First-principles data

| Compound | Symmetry | Case | Theory | Remark | E_f [eV per atom] | experiment |
|---|---|---|---|---|---|---|
| Co4Eu3Si4 | Immm | - | PBE+U | - | -0.38 | - |
| wurtzite SiC | - | started as wurtzite | PW91 | doubtful: it includes the strain energy of another functional's geometry | -0.28 | SiC (phase not stated): formation enthalpy = -65.3 kJ/mol, or -0.338 eV/atom (298 K, marked uncertain) |
| Ga2Cd3O6 | R3m | - | DFT (LDA) | - | -1.68 | - |
| Fe2PS5 | Imma | - | DFT (PBEsol) | - | -0.18 | - |
| WTiSi4 | Amm2 | - | PET-OMat-S (machine-learned potential) | - | -0.25 | - |
| CdBeNCl | P3m1 | - | WC | - | -0.39 | - |
| AlB5P6 | Amm2 | - | DFT (LDA) | doubtful: it includes the strain energy of another functional's geometry | 0.15 | - |
| Zr2CaBaO6 | Cmmm | - | DFT (PBE) | doubtful: it includes the strain energy of another functional's geometry | -3.22 | - |
| Al4TeSe2S | P3m1 | - | DFT (LDA) | doubtful: it includes the strain energy of another functional's geometry | -0.65 | - |
| TaHfCN | P3m1 | - | DFT (LDA) | - | -0.96 | - |
| SnAu2Ni | F-43m | - | RPBE | doubtful: it includes the strain energy of another functional's geometry | 0.04 | - |
| CSi3 | R3m | - | DFT (PBEsol) | - | 0.24 | - |
| Au2ClBr | P3m1 | - | PET-OMat-S (machine-learned potential) | - | 0.00 | - |
| Al2TeSe | R3m | - | r2SCAN+rVV10 | - | -0.59 | - |
| ZnGeN2 | P-6m2 | - | DFT (LDA) | - | 0.46 | - |
| NbZrSrBaO6 | F-43m | - | AM05 | doubtful: it includes the strain energy of another functional's geometry | -3.02 | - |
| NbTa2Hf2C5 | R-3m | - | DFT (PBEsol) | - | -0.83 | - |
| NbLi2SbO6 | R3 | - | DFT (r2SCAN) | doubtful: it includes the strain energy of another functional's geometry | -2.24 | - |
| Ni3Pt3Sb2 | P-4m2 | - | PET-OMat-S (machine-learned potential) | - | -0.15 | - |
| Fe2PtNi | Pmmm | - | PET-OMat-S (machine-learned potential) | - | -0.15 | - |
| phase V Na2SO4 | - | - | SevenNet-l3i5 (machine-learned potential) | - | -1.82 | formation enthalpy = -1384.5 kJ/mol (298 K) |
| MnWB8 | P2/m | - | MS2 | doubtful: it includes the strain energy of another functional's geometry | -0.11 | - |
| AgCsO | I4/mmm | started as I4/m | DFT (PBE) | - | -0.78 | - |
| VNbHfSi6 | P2 | - | rev-vdW-DF2 | - | -0.44 | - |